DFT results

formula, symmetry, system, theory, remark, result
gas-phase DEA channel ZrF3(NH2) + e⁻ → ZrF3 + NH2⁻, -, -, PBE0-D3(BJ)//ωB97X-D3(BJ), not checked against measurements, thermochemical threshold energy at 0 K 3.71 eV
non-crystalline In–Ga–Zn oxide with [In]:[Ga]:[Zn] = 2:1:3, -, "O atom (bonded to 1 In and 3 Zn; 3.16 Å from the defect) at an O vacancy (charge +2; the missing O was bonded to 1 In, 1 Ga and 2 Zn; nearest metals Zn at 1.8 Å, In at 2.1 Å, Zn at 2.5 Å, Ga at 2.7 Å and Zn at 3.1 Å)", HSE06 on r2SCAN geometries, such values missed their lab check; a learned potential made the glass; includes a lasting rearrangement of the glass, quadrupole coupling C_Q of ¹⁷O 3.07 MHz
SF4 adsorbed on bare W(110), -, "coverage 0.88 per nm², reacted: split into S (on W) and 4 × F (on W), 4 S-F bonds opened", vdW-DF2, the same calculation in r2SCAN+rVV10 missed its lab check; other products may be lower, reactive adsorption energy from the gas (negative if exothermic) -11.16 eV
layered hexagonal (held flat) AlN with Ga on 66.7% of the cation sites, -, "stress-free, one quasi-random Ga32Al16N48 cell", HSE06 on r2SCAN+rVV10 geometries, this method missed its lab check, theoretical band gap (counting any defect levels) 3.29 eV
3-layer stack of H-MoTe2 in AbA CaC AcA stacking, -, "bottom-up stacking notation, uppercase anions", rev-vdW-DF2 with spin-orbit coupling, not checked against measurements, mean electrostatic potential at layer 2's atoms minus layer 1's (from the bottom) 63.7 mV; mean electrostatic potential at layer 3's atoms minus layer 2's (from the bottom) -6.5 mV
R3m InGaZnO4 with 6.25% of the O atoms replaced by H (3.1×10²¹ cm⁻³), -, "crystal with Ga and Zn in separate layers, periodic array of neutral dopants, site beside 1 Ga and 3 Zn, at the undoped r2SCAN lattice, no spin-orbit coupling", TASK on r2SCAN geometries, not checked against measurements, "band velocity relative to the undoped band's (corrected for the array's band folding, at the Fermi surface) 0.79; spectral weight kept by the unfolded band (at the Fermi surface) 73 %; share of the band on H (at the Fermi surface) 1.1 %; share of the band on the replaced atom before doping (at the Fermi surface) 2.4 %"
atomic Ru adsorbed on Al-terminated RuAl(100) precovered with 9.3 Al per nm², -, slab area 1.07 × 10⁻¹⁴ cm² per cell, rev-vdW-DF2, this method missed its lab check on clean surfaces, formation energy (against Ru(s)) -0.27 eV; change in adsorption energy from the clean surface (positive if weaker) -1.80 eV
reaction CH2CHCCH2O* + O* → CHCHCCH2O* + OH* on the Ru(10-11) surface, -, -, RPBE//rev-vdW-DF2, not checked against measurements, reaction energy (each species adsorbed separately) 0.39 eV
gas-phase reaction MoOI2 → MoOI + I, -, -, optB88-vdW//PBE0-D3(BJ), not checked against measurements, reaction enthalpy at 298 K 311.2 kJ/mol
boron nitride (BN), "F-43m, cubic", "H at an interstitial site, charge +1, Cs symmetry, local vibrational mode: the 2nd highest of 2, a bend or wag of H across its bond to N", RPBE at r2SCAN's lattice, -, harmonic wavenumber 1526 cm-1
"AlN(10-10) with all top-layer Al and N atoms singly terminated by NH2 and H, respectively", -, "etch step *Al + *NH2 + HBr(g) → *Al-Br + NH3(g) (HBr turning NH2 into NH3), simulation box with 0.93 nm² in-plane area", r2SCAN+rVV10, -, "highest occupied level of the slab (before the step, relative to vacuum) -5.28 eV; lowest unoccupied level of the slab (before the step, relative to vacuum) -1.14 eV; highest occupied level of the slab (after the step, with any gaseous product gone, relative to vacuum) -5.66 eV; lowest unoccupied level of the slab (after the step, with any gaseous product gone, relative to vacuum) -1.61 eV"
reaction CH3CH(CH3)NC(CH3)O* + O* → CH3C(CH3)NC(CH3)O* + OH* on the Cu(111) surface, -, -, optB88-vdW//rev-vdW-DF2, not checked against measurements, reaction energy (each species adsorbed separately) 0.36 eV
gas-phase negative ion formation via e⁻ + N2H → N2 + H⁻, -, parent molecule: diazenyl radical, PBE0-D3(BJ)//ωB97X-D3(BJ), not checked against measurements; the neutral has a lower form, thermochemical threshold energy at 0 K -0.68 eV
"Cu2O(100) surface bearing 5.6 bridging OH groups per nm², representing the native oxide of copper", -, "reaction C6H6N* + H2O → aniline + OH* at a full inhibitor layer of aniline (bound by aniline + OH* → C6H6N* + H2O; 4.2 per nm²), cell footprint 1.43 nm², gas pressure set to 10 Pa", transition-state theory on rev-vdW-DF2//r2SCAN+rVV10, r2SCAN+rVV10 missed its lab check on layers' densities and losses; a higher saddle may lie on the way; an unconfirmed saddle; the top comes before the co-reactant splits; with estimated vibrations, Arrhenius activation energy of the reaction from the adsorbed state (250 °C) 1.33 eV; log10 of the rate constant of the reaction from the adsorbed state in s⁻¹ (250 °C) 1.8; log10 of the reaction probability per collision (250 °C) -11.3
amorphous In-Ga-Zn oxide (In:Ga:Zn = 2:3:1), -, "O atom (neighbours Ga at 1.83 Å (which has 4 O), Ga at 1.96 Å (4 O), Ga at 2.00 Å (5 O); 2.84 Å from the defect) at an O vacancy (charge +1; the missing O was bonded to 1 In and 2 Ga; nearest metals Ga at 1.9 Å, In at 2.6 Å, Ga at 2.8 Å, In at 3.2 Å and Ga at 3.5 Å)", HSE06 on r2SCAN geometries, not checked against measurements; a learned potential made the glass; it may ionize in a larger cell; this form is never the stable one in HSE06, isotropic ¹⁷O hyperfine coupling -87.0 MHz; principal ¹⁷O hyperfine value (smallest in size) -79.0 MHz; principal ¹⁷O hyperfine value (middle in size) -79.0 MHz; principal ¹⁷O hyperfine value (largest in size) -101 MHz
beta-trisilicon tetranitride, -, "N antisite on the Si site, net spin moment: 0 μB for charge -1, 1 μB for charge -2", HSE06 + one-dimensional multiphonon theory, "other routes probably dominate; such values missed their lab check badly, and real capture can be far faster", direct multiphonon capture cross-section at 300 K (hole capture at charge -2) 7.3e-19 cm²; direct multiphonon capture cross-section at 150 K (hole capture at charge -2) 9.3e-19 cm²; direct multiphonon capture cross-section at 450 K (hole capture at charge -2) 1.2e-18 cm²; direct multiphonon capture coefficient at 300 K (hole capture at charge -2) 8.4e-12 cm³/s; activation energy of the capture cross-section near 300 K (hole capture at charge -2) 0.01 eV
gas-phase reaction Al(CH3CH(CH3)O)(CH3)2 + cyclo[OSiH2OSiH2OSiH2] → Al(OSiH2OSiH2OSiH2CH3)(CH3CH(CH3)O)(CH3), -, second reactant: a molecular model of a siloxane ring of three Si; surface modeled: silica, r2SCAN-D4//ωB97X-D3(BJ), not checked against measurements, "activation enthalpy at 298 K (from separated reactants, singlet path) 20.0 kJ/mol"
hydroxylated monoclinic HfO2 (-111) facet with 2.3 terminal OH and 2.3 μ-OH groups per nm², -, "O atom (bonded to C, and to Hf of the surface) of intact adsorbed acetone, surface coverage 0.76 nm⁻²", r2SCAN ΔSCF on r2SCAN+rVV10 geometries, "its lab check passed, but had no case like this; a bond of the surface opens", "core-level O 1s binding energy (from the vacuum level of the adsorbate-free surface, calibrated to one measured line) 536.02 eV; core-level O 1s binding-energy shift (relative to the substrate's own line) 0.82 eV; initial-state part of the O 1s shift (relative to the substrate's own line) -0.03 eV; final-state (screening) part of the O 1s shift (relative to the substrate's own line) 0.85 eV"
Y-doped wurtzite Al0.67Sc0.33N with Y on 16.7% of cation sites, -, "(0001) film, equibiaxial strain -3%, one SQS realization, cell contents Al24Sc16Y8N48", r2SCAN, not checked against measurements, static permittivity perpendicular to c (at fixed strain) 10.51; static permittivity along c (at fixed strain) 13.35
an isolated pair of neutral Mn and Br atoms, -, "lowest electronic state found, spin-unrestricted", scalar-relativistic r2SCAN, -, expectation value of S² (2 Å apart) 12.01
α-gallium(III) nitride, -, "migration of the Be_Ga–V_Ga pair, path: the lowest for long-range travel within one plane, charge -4", PBEsol, the pair may not be bound; a rival form or path lies close; not checked against measurements, migration volume (positive if pressure raises the barrier) 6.0 Å³; slope of the migration barrier with tensile biaxial strain in the (001) plane -160 meV/%; slope of the migration barrier with tensile strain under uniaxial stress along [100] (minimum over orientations) -72 meV/%; slope of the migration barrier with tensile strain under uniaxial stress along [100] (maximum over orientations) -45 meV/%
surface reaction CH3C_ads → CH2C_ads + H_ads on tetragonal MoSi2(110) terminated by both Mo and Si atoms, -, -, harmonic transition-state theory on rev-vdW-DF2, this method missed its lab check on barriers, "log10 of the forward rate constant in s⁻¹ (200 °C) 7.4; log10 of the forward rate constant in s⁻¹ (300 °C) 8.2; log10 of the forward rate constant in s⁻¹ (400 °C) 8.7; log10 of the backward rate constant in s⁻¹ (300 °C, per site at unit coverages) 10.5"
dinickel silicide (Ni2Si), "Pnma, orthorhombic", "disorder due to antisite defects, long-range order parameter S = 0.51, with 1 fully ordered and 0 fully disordered, static lattice, directionally averaged", r2SCAN + Kubo-Greenwood on PBEsol geometries, "not checked against measurements; the lattice partly rebuilt itself on relaxing; a cell changed shape, which a film might not allow", residual resistivity 84.3 μΩ cm
amorphous In-Ga-Zn oxide (In:Ga:Zn = 5:1:6), -, "O atom (neighbours Zn at 2.00 Å (which has 4 O), In at 2.08 Å (5 O), Zn at 2.10 Å (4 O), In at 2.13 Å (6 O); 3.52 Å from the defect) at interstitial H (charge -1; as H on metal; nearest metals Zn at 1.7 Å, In at 2.0 Å, In at 2.6 Å, Zn at 3.0 Å and Ga at 3.1 Å)", r2SCAN, such values missed their lab check; a learned potential made the glass; usually not the lowest form at this charge, quadrupole coupling C_Q of ¹⁷O 3.28 MHz; field-gradient asymmetry η 0.47
dissociation of adsorbed RhCl(CO)2 into adsorbed Rh(CO)2 and Cl on CO-precovered Rh(111) (7.9 CO per nm²), -, slab area 1.01 × 10⁻¹⁴ cm² per cell, optB88-vdW//rev-vdW-DF2, "the same calculation in rev-vdW-DF2 missed its lab check on clean surfaces' barriers; the barrier may be too high, as the path starts above the reactants' lowest state; the layer rearranges into a higher form than its reference, and a lower one may exist", "energy of the transition state less that on the clean surface, both relative to the gas 1.31 eV"
scandium monosilicide (ScSi), "Cmcm, orthorhombic", Si vacancy, PBEsol + dilute-defect thermodynamics with r2SCAN vibrations, the same calculation in r2SCAN missed its lab check on diffusion in compounds, log10 of the equilibrium concentration per lattice site at 400 °C (stoichiometric crystal) -16.3; log10 of the equilibrium concentration per lattice site at 400 °C (0.2 at.% excess Sc) -2.9; log10 of the equilibrium concentration per lattice site at 400 °C (0.2 at.% excess Si) -23.8
Fe + Br system (two neutral atoms in free space), -, putative electronic ground state, scalar-relativistic r2SCAN, -, energy of the next electron configuration found above the lowest (1.6 Å apart) 0.72 eV; energy of the next electron configuration found above the lowest (1.8 Å apart) 0.49 eV; energy of the next electron configuration found above the lowest (2 Å apart) 0.31 eV
bixbyite indium sesquioxide, -, "substitutional Cr impurity at the In site, indium site having 6 oxygen neighbours, mean distance 2.19 Å, excess of spin-up over spin-down worth 1 μB at charge +2 and 2 μB at charge +1", HISS, -, mass-weighted displacement ΔQ between the charge states (+2/+1) 3.15 amu^½ Å; largest displacement of an atom between the charge states (+2/+1) 0.27 Å
"α-Al2O3(0001) (hydroxylated, bridging OH: 15.3 nm⁻²)", -, "band of the bend of OH bonded to two Al and Hf (the lower in wavenumber of 2 such; 2 modes per cell) at the reacting site before the step O-HfCl3* + H2O → O-HfCl2(OH)* + HCl (earlier: HfCl4 binds at O-H and loses Cl as HCl), computational cell 1.4 nm² in area", rev-vdW-DF2, "not checked against measurements; less sure, as it couples to atoms that were held", "infrared intensity (per cell, field normal to the surface) 3.1 km/mol"
MoCp(CO)2(NO) adsorbed on Mo(110) precovered with 11.4 H per nm², -, 1.75 nm² cell, rev-vdW-DF2, an adsorbed state may be short-lived, net Bader charge on the adsorbate -2.65 e; work function change on adsorption -0.55 eV; highest harmonic wavenumber of the adsorbate 3158 cm-1
gaseous AlMe3(CO), -, name: carbonyltrimethylaluminium, ωB97M-V//ωB97X-D3(BJ), not checked against measurements, vertical ionization energy 9.50 eV; adiabatic ionization energy 8.59 eV; adiabatic electron affinity 0.51 eV; anion vertical detachment energy 1.54 eV
interstitial H atom near the interface of a SiO2 layer on Si(111), -, "bonded to 2 Si (charge +1) or 1 Si (charge -1), 9.0 Å into Si from interface 2", HSE06, one site in one model; a metastable level; this method missed its lab check, transition level above valence band of amorphous SiO2 (0/-1) 4.29 eV; transition level below conduction band of amorphous SiO2 (0/-1) 3.19 eV